First-principles data

KNa2Ag2Br5 (C2/m) by r2SCAN+rVV10 -> energy above the convex hull 26 meV atom⁻¹, cohesive energy of the solid 2.96 eV/atom, crystallographic density Dx 4.42 g/cm³
CuAmOS (P4/nmm) by r²SCAN -> Am-site μ_spin magnitude (incl. SOC) 5.22 μ_B, spin contribution to the total magnetic moment with SOC 5.84 μB per formula unit
AgCd2GaSe2S2 (Pm) by r2SCAN+rVV10 -> average volume per atom 25.0 Å³ per atom
titanium iridium sulfide (Ti3IrS6) (R-3) by r²SCAN -> average volume per atom 17.1 Å³ per atom